DFT results

compound & space group & system & functional & remark & result \\
\hline
formation of cyclo[CCHCHCHCHCH]* and H* from C$_6$H$_6$* on the (10-11) surface of Ru & - & - & harmonic transition-state theory on RPBE//rev-vdW-DF2 & - & log10 of the forward rate constant in s⁻¹ (200 °C) 8.0; log10 of the forward rate constant in s⁻¹ (300 °C) 8.9; log10 of the forward rate constant in s⁻¹ (400 °C) 9.5; log10 of the backward rate constant in s⁻¹ (300 °C, per site at unit coverages) 7.6; log10 of the reaction probability per collision from the gas (300 °C) -0.9 \\
indium gallium oxide (amorphous, 1 In per 1 Ga) & - & In atom (neighbours O at 2.08, 2.09, 2.10, 2.12 and 2.22 Å; nearest metal Ga at 2.88 Å; 2.6 Å from the defect) at an O vacancy (charge +1; the missing O was bonded to 3 In and 1 Ga; nearest metals Ga at 1.8 Å, In at 2.3 Å, In at 2.6 Å, In at 2.7 Å and Ga at 3.6 Å) & HSE06 on r2SCAN geometries & not checked against measurements; a learned potential made the glass; this method's Ga and In couplings were 30 to 70% too small in two measured radicals; the isotropic part lacks core polarization; this form is never the stable one in HSE06 & isotropic ¹¹⁵In hyperfine coupling 67.3 MHz; principal ¹¹⁵In hyperfine value (smallest in size) 63.9 MHz; principal ¹¹⁵In hyperfine value (middle in size) 64.9 MHz; principal ¹¹⁵In hyperfine value (largest in size) 73.1 MHz \\
bare (0001) surface of α-Al$_2$O$_3$ & - & surface Al atom (bonded to 3 O, and to I of the adsorbate; 0.5 Å above the adsorbate-free surface's top heavy atom) beside reacted HfI4 (split into HfI3 (on Al and O) and I (on Al)), 0.73 nm⁻² coverage & r2SCAN on r2SCAN+rVV10 geometries & other products may be lower & Bader charge of Al (ground state) 2.44 e; Bader charge of Al (with the core hole, counting its charge) 2.63 e \\
cristobalite-like GeSe$_2$ & I-42d, No. 122 & B interstitial defect (B$_{\mathrm{i}}$) & DD-RSH-CAM & a lower state may be missing; a charge may not be stable; this method missed its lab check & highest stable charge 3 e \\
La$_3$In$_4$Ge & I4/mcm, No. 140 & cell and coordinates from the r²SCAN meta-GGA & PBEsol + Boltzmann transport with a constant mean free path & the same calculation in r2SCAN missed its lab check; the mean Hall coefficient's sign depends on the scattering that is assumed & ordinary weak-field Hall coefficient at 295 K (negative if electron-like) (field along a) -2.06 ×10⁻¹⁰ m³/C; ordinary weak-field Hall coefficient at 295 K (negative if electron-like) (field along c) 7.24 ×10⁻¹⁰ m³/C; ordinary weak-field Hall coefficient at 295 K (negative if electron-like) (averaged over directions) 1.04 ×10⁻¹⁰ m³/C \\
clean Ir(111) & - & C atom (bonded to H and 2 C, and to 2 Ir of the surface; C-C 1.45 to 1.48 Å, C-surface Ir 2.14 to 2.34 Å) of intact adsorbed CoCp2, 0.98 nm⁻² coverage & PBEsol ΔSCF on r2SCAN+rVV10 geometries & its lab check passed, but had no case like this; partly dissociated, with a bond stretched by over 18% & core-level C 1s binding energy (from the Fermi level, calibrated to one measured line) 284.88 eV \\
amorphous In-Ga-Zn oxide (In:Ga:Zn = 5:1:6) & - & O atom (bonded to 2 In and 2 Zn; 3.93 Å from the defect) at an O vacancy holding one H (charge +1; as H on metal; the missing O was bonded to 1 In and 3 Zn; nearest metals Zn at 1.8 Å, In at 2.1 Å, Zn at 2.4 Å, Zn at 2.4 Å and In at 3.6 Å) & DFT (r2SCAN) & such values missed their lab check; a learned potential made the glass & quadrupole coupling C_Q of ¹⁷O -3.08 MHz; field-gradient asymmetry η 0.15 \\
single gas-phase pair of neutral Be atoms & - & lowest electronic state found, relative to the separated-atom limit & scalar-relativistic Hartree-Fock & not checked against measurements & interaction energy (0.25 Å apart) 331.9 eV; interaction energy (0.3 Å apart) 230.9 eV; interaction energy (0.35 Å apart) 164.7 eV; interaction energy (0.4 Å apart) 120.2 eV; interaction energy (0.45 Å apart) 89.85 eV; interaction energy (0.5 Å apart) 68.77 eV \\
clean Mo(110) & - & reaction Ru(tmm)(CO)3 → C7H5O3Ru* + H* (by C-H scission; Ru(tmm)(CO)3 = tricarbonyl(trimethylenemethane)ruthenium) at a full inhibitor layer of acetic acid (bound by AcOH → C2H3O* + O* + ½ H2; 3.9 per nm²), less one molecule per cell,, 1.54 nm² supercell & r2SCAN+rVV10 & not checked against measurements & transition-state energy (relative to the separated reactants) 0.33 eV; activation barrier (from the adsorbed state) 0.97 eV; shift of the transition-state energy by the inhibitor (inhibited less uninhibited surface, each at its best site) 5.52 eV \\
an N dangling bond (backed by two Si) near the interface of nitrided SiO2 on Si0.75Ge0.25(110) strained to Si & - & 0.3 Å into the amorphous SiO2 from interface 2, total charge 0, reaction: N• + H2 → N-H + H & r2SCAN + harmonic transition-state theory & one path at one site in one model; the released atom ends up bonded, not free; the reactants have a lower arrangement; only H's modes are counted; no tunnelling; not checked against measurements & kinetic isotope effect on the forward rate, hydrogen over deuterium (at 125 °C) 3.9; kinetic isotope effect on the forward rate, hydrogen over deuterium (at 400 °C) 2.7 \\
wurtzite-type GaN with boron substituted on 8.33% of the cation sites & - & (0001) film, biaxial strain ε = +3%, one Ga$_{44}$B$_4$N$_{48}$ quasirandom cell, lowest-lying unconstrained +P to −P path found, 48 f.u. & DFT (r2SCAN) & not checked against measurements & switching barrier 94.6 meV per formula unit \\
hydrogenated amorphous silicon carbon nitride (SiCN:H) with 39 at.% H (model composition Si$_{36}$N$_{22}$C$_{28}$H$_{54}$) & - & one HCl molecule, at rest in the lowest-energy site of one cell, centered 2.69 Å from the nearest atom of the pristine glass, shortest H–H contact 1.48 Å & r2SCAN+rVV10 & the glass is a bond-switching model; for the intact gas, which may also react with the glass & Bader charge of the molecule -0.05 e; bond length in the molecule 1.314 Å; largest displacement of an atom of the glass 0.36 Å; strain energy of the glass 0.04 eV \\
RuCp2 adsorbed on hydroxylated bixbyite Y2O3(111), with 3.1 bridging OH per nm² & - & undissociated, 0.52 molecules/nm² & r2SCAN+rVV10 & - & deformation energy of the surface 0.05 eV; deformation energy of the adsorbate 0.02 eV; interaction energy of the deformed adsorbate and surface -1.01 eV; nonlocal dispersion term of the adsorption energy -0.54 eV \\
SiH$_3$CH$_2$CHCH$_2$* on Ni/Si-terminated NiSi(111) & - & - & detailed balance with unit sticking on r2SCAN+rVV10//rev-vdW-DF2 & the same calculation in rev-vdW-DF2 missed its lab check on binding energies; some starts fell apart, so it may be short-lived & log10 of the desorption rate constant in s⁻¹ (200 °C) -1.8; log10 of the desorption rate constant in s⁻¹ (300 °C) 1.8; log10 of the desorption rate constant in s⁻¹ (400 °C) 4.2 \\
amorphous-phase InGaZnO$_4$ & - & O atom (bonded to 1 In, 1 Ga and 2 Zn; 3.38 Å from the defect) at an O vacancy (charge 0; the missing O was bonded to 2 Ga and 1 Zn; nearest metals In at 2.1 Å, Zn at 2.1 Å, Ga at 2.2 Å, Ga at 2.9 Å and In at 3.2 Å) & DFT (r2SCAN) & not checked against measurements; a learned potential made the glass; with the core hole its sign may differ & initial-state O 1s binding-energy shift (relative to its element's mean in the defect-free film) 0.60 eV; initial-state O 1s binding-energy shift (relative to the same atom without the defect) 0.01 eV \\
lone Hf atom on free-standing graphene with a divacancy edge-decorated by one H per rim atom (4 rim atoms) & - & - & RPBE on r2SCAN+rVV10 geometries & the same calculation in r2SCAN+rVV10 missed its lab check & energy relative to the free atom (at the transition state for passing through) -1.34 eV; energy relative to an adatom on the pristine sheet (at the transition state for passing through) -0.46 eV \\
free-standing (100) slab of polar orthorhombic (Pca21) Hf$_{0.5}$Zr$_{0.5}$O$_2$ with 6 cation layers & - & pristine surfaces, applied biaxial strain -1.5%, c-axis polarization, Hf and Zr occupying alternate cation planes & r2SCAN+rVV10 & not checked against measurements & surface energy (mean of both faces, relative to the equally strained crystal) 1.91 J/m2; energy relative to the bulk monoclinic (P21/c) phase without strain 549.3 meV per cation; energy of the equally strained crystal that it was cut from relative to the bulk monoclinic (P21/c) phase without strain 59.1 meV per cation; vacuum level at the polarization's positive face minus that at its negative face -0.20 eV \\
the reaction CH3CHCHC* → CH2CHCHC* + H* on Si-terminated C54-TiSi2(111) & - & - & r2SCAN+rVV10//rev-vdW-DF2 & not checked against measurements; the surface itself rearranges & reaction energy (each species adsorbed separately) 0.15 eV \\
antipolar orthorhombic (Pbca) ZrO2 with Sc on 6.25% of the cation sites and compensating vacancies on 1.56% of the O sites & - & clamped to the polar phase's (001) plane at +3% biaxial strain, in its own lowest orientation, one quasi-random Zr30Sc2O63 cell & DFT (r2SCAN) & not checked against measurements & shortest edge of the pseudocubic cell 4.928 Å; middle edge of the pseudocubic cell 5.223 Å; longest edge of the pseudocubic cell 5.434 Å \\
bare Cu(111) & - & ordered monolayer of the carboxylic acid C7H5F9O2 (R-COOH → RCOO* + ½ H2, R = 1H,1H,2H,2H-perfluorohexyl), 3.04 molecules per nm², 1 per cell & rev-vdW-DF2 & this kind of calculation missed its lab check; such changes were mostly too negative & change in work function on coating 0.03 eV \\
gaseous SiF3O & - & name: trifluorosiloxy radical & binary-encounter-Bethe (BEB) theory on Hartree-Fock orbitals with an ωB97M-V threshold & not checked against measurements & total electron-impact ionization cross section at 200 eV 5.40 Å²; total electron-impact ionization cross section at 500 eV 3.62 Å²; total electron-impact ionization cross section at 1000 eV 2.32 Å² \\
beta-Si3N4 & P63/m & Cr on Si's site & r2SCAN with HSE06 band edges & this method missed its lab check & highest stable charge 1 e; lowest stable charge -2 e \\
hydroxylated monoclinic ZrO$_2$(-111) with 4.5 bridging OH nm⁻² & - & bis(acetylacetonato)dioxomolybdenum adsorbed, 1.33 nm² supercell & r2SCAN+rVV10 & not checked against measurements; includes a rearrangement of the surface & molecular adsorption energy (negative if bound) -2.19 eV \\
tetragonal (P42/nmc) Hf0.5Zr0.5O2 with Al on 6.25% of the cation sites, compensating vacancies on 1.56% of the O sites and uncompensated vacancies on 3.12% of the O sites & - & stress-free, one quasi-random Hf15Zr15Al2O61 cell & DFT-PBEsol & not checked against measurements & shortest edge of the pseudocubic cell 5.032 Å; middle edge of the pseudocubic cell 5.037 Å; longest edge of the pseudocubic cell 5.150 Å \\
gas-phase elimination of the SH⁻ anion from Y(SH)$_2$⁻ to leave Y(SH) & - & - & ωB97M-V//ωB97X-D3(BJ) & not checked against measurements & dissociation energy at 0 K 2.80 eV \\
gas-phase reaction AlH2(EtCp) → AlH2 + EtCp & - & - & a collision-limit estimate on ωB97M-V//PBE0-D3(BJ) with Lindemann falloff & not checked against measurements & log10 of an upper bound on the rate constant in s⁻¹ (300 °C, in 100 Pa of N2) -12.6 \\
the gas-phase reaction TaI4 → TaI3 + I & - & - & ωB97M-V//PBE0-D3(BJ) & - & bond dissociation enthalpy at 298 K 279.9 kJ/mol; Gibbs energy of reaction at 298 K and 1 bar 235 kJ/mol; Gibbs energy of reaction at 500 K and 1 bar 204 kJ/mol; Gibbs energy of reaction at 700 K and 1 bar 172 kJ/mol \\
ordered Sc$_{0.125}$Al$_{0.875}$N & Cm, No. 8 & As interstitial defect (As$_{\mathrm{i}}$), alloy with an ordered atomic arrangement & r2SCAN with HSE06 band edges & a lower state may be missing; the host's gap may be too narrow & transition level above valence band (+1/0) 2.37 eV; transition level below conduction band (+1/0) 2.98 eV; transition level above valence band (0/-1) 3.64 eV; transition level below conduction band (0/-1) 1.70 eV \\
Al$_2$O$_3$/GaAs(001) stack (As-terminated substrate) & - & O atom (bonded to 2 Al at 1.69 to 1.72 Å with an angle of 122°; 3.7 Å into the amorphous Al2O3 from the interface) in a stack & hybrid DFT (HSE06) & one small model of the interface & intrinsic-atomic-orbital (IAO) charge of O (ground state) -0.95 e \\
AlHI$_2$* → AlI$_2$* + H* on Al/Ir-terminated IrAl(110) & - & - & optB88-vdW//rev-vdW-DF2 & this method puts whole depositions too far uphill; a bond is so stretched that an adsorbate may be little more than its pieces & reaction energy (each species adsorbed separately) -0.06 eV \\
the aqueous cleavage of the Si-N bond of SiF3-NHSiH3 (a cluster model of silicon nitride) by water (helped by ethylenediamine) & - & 3 further explicit waters, etchant at 1 mol/L, associative path & ωB97M-V/SMD//B3LYP-D4 & this method missed its lab check; no saddle was found, so a constrained structure stands in for it; in ωB97M-V/SMD it lies below a neighboring minimum, so is no barrier from that side & Gibbs energy of the first transition state relative to the separated reactants (Si-O forms, 25 °C) 21.5 kJ/mol \\
Ni(acac)2 → Ni(CH$_3$C(O)CHC(CH$_2$)O)(acac) + H (all species adsorbed on Ni(111)) & - & acac: acetylacetonate & rev-vdW-DF2 & this method missed its lab check & activation barrier from the adsorbed reactant 0.44 eV; energy of the transition state relative to the gas-phase reactant -1.73 eV \\